| formula | space group | theory | remark | alloy formation enthalpy from the I-42m parent compounds Li2RaGeSe4 and Li2RaGeTe4 [meV per atom] |
|---|---|---|---|---|
| Li2RaGeTeSe3 | Cm | MS0 | doubtful: it includes the strain energy of another functional's geometry | 11.45 |